Calculated properties

DFT-r2SCAN predicts that an ordered alloy with Si on 1 of 8 Ti sites in TiN in Fm-3m (neutral Ti7SiN8 cell of symmetry Fm-3m, in tension along [100], other stresses relaxed) has a separation of the titanium–nitrogen neighbours most extended by the load at 12.5% applied tensile strain of 2.529 Å and a separation of the titanium–nitrogen neighbours most extended by the load at 13.8% applied tensile strain of 2.608 Å.